Task: estimate the HSE06 result for orthorhombic MgGeSbAs (No. 24).
Answer: energy of mixing from MgGeAs2 and MgGeSb2 in the I-42d structure 23.49 meV/atom